Formula & Symmetry & Case & Method & Computed band gap [eV] & measured \\
\hline
Cd₂HgSeTe₂ & No. 8 & - & LAK & 0.59 & - \\
bromellite (BeO) & - & +1% biaxial strain in the (10-10) plane & MN12-SX & 9.42 & unstrained BeO (P63mc): band gap 10.4 eV \\
BeZn₂O₃ & No. 36 & - & sX-LDA & 4.06 & - \\
V₂O₅ & No. 2 & -1% uniaxial strain along [100] & DD-r²SCANH & 3.71 & unstrained V2O5 (Pmmn): band gap 2.3 eV \\
Al2Se5 & I4/m & +2% uniaxial strain along [100] & DFT-PBEsol & 1.59 & - \\
ordered Ti₀.₈Zr₀.₂SSe & No. 156 & - & sX-LDA & 0.00 & - \\
BaMnGe & P4/nmm & - & WC & 0.00 & - \\
Rb2SnCl4Br2 & I4/mmm & - & RS-DDH & 4.58 & - \\
MoVSi2 & P2/m & on the lattice of TiVSi2 & DFT-PBEsol & 0.00 & - \\
Li₂CdSiSe₄ & No. 82 & - & DFT-HSE06 & 3.44 & - \\
Mg4SiGeO8 & I-4 & - & DFT-HSE06 & 5.61 & - \\
MoPt3 & I4/mmm & - & DFT-r2SCAN & 0.00 & - \\
WSe3 & Imma & - & DFT (LDA) & 0.00 & - \\
SrZrN₂ & No. 166 & - & GW (G0W0@r²SCAN) & 0.83 & - \\
W₂SO₅ & No. 99 & - & DFT-r2SCAN & 0.86 & - \\
In4BAs4Sb & R3m & - & r²SCAN+D4 & 0.00 & - \\
GaAl₅ & No. 164 & - & DFT-HSE06 & 0.00 & - \\
Rb₂Na₂HfTe₄ & No. 21 & on the lattice of Cs2Na2HfTe4 & GW (G0W0@r²SCAN) & 3.72 & - \\
Ni₂SnSb & No. 187 & +2.4% biaxial strain in the (0001) plane & DFT-PBEsol & 0.00 & - \\
TaHfMo₂P₄ & No. 38 & - & r²SCAN+SOC & 0.00 & - \\
GaAlNAs & No. 156 & at 3 GPa & DFT-PBEsol & 0.00 & - \\
NbWRu₆Si₄ & No. 139 & +0.5% uniaxial strain along [001] & HISS & 0.00 & - \\
TiNb₂MoN₄ & No. 25 & - & rVV10 & 0.00 & - \\
CdAs2 & I4122 & - & HSEsol & 0.87 & band gap 1.0 eV (tetragonal) \\
BaAg₂TiF₈ & No. 10 & - & DFT-r2SCAN & 2.19 & - \\
ScAgCuAl & No. 216 & - & DFT-r2SCAN & 0.00 & - \\
Sr₂AgAl & No. 38 & - & BEEF-vdW & 0.00 & - \\
CaMnCr₄Se₈ & No. 216 & -0.5% uniaxial strain along [111] & HISS & 1.61 & - \\
PbTiO₃ & No. 12 & on the lattice of PbHfO3 & DFT (LDA) & 2.18 & - \\
Ba₂CuZnGa₂ & No. 187 & - & DFT-HSE06 & 0.00 & - \\
InNbO₄ & No. 30 & - & DD-RSH-CAM & 6.03 & - \\
NaHgBiF₆ & No. 143 & - & DD-RSH-CAM & 6.98 & - \\